crystal	symmetry	method	avg. NN distance at the Hg site (4 neighbors) [Å]
Hg₂As₃Br	C2/c	r²SCAN	2.858